crystal  symmetry  system  functional  result
hexagonal Mn$_{2}$SSe  #187  at 5 gigapascals  PBE  computed band gap 0.0 eV
GeCrTe$_{3}$  -  2D slab, biaxial in-plane strain ε = +0.8%  rSCAN  electron affinity 4.6 eV